Calculated properties

With DFT-r2SCAN, we obtain for tetragonal Y2MnIr4Si3 (space group P-4m2) (remark: not the ground state) an electronic DOS in a window of about ±0.4 eV centered on the Fermi energy of 0.497 states/eV per atom, a DOS spin polarization near EF of -7.22 % and a largest single-site spin moment (m_max) of 3.638 μB.